Calculated properties

Formula  Symmetry  Case  Theory  Result  measured
titania-B  -  +3% (001) biaxial strain, out-of-plane dimension fixed  GLLB-SC  theoretical bandgap 4.9 eV  TiO2 (TiO2 (B), C2/m): band gap = 3.0 eV (n-type)
SnGe3Si2N8  Pm  +0.5% biaxial strain parallel to (001)  PBE  strain-induced change in total energy 0.362 meV/atom; mean in-plane stress σ∥ (positive = tensile) 1.375 GPa  -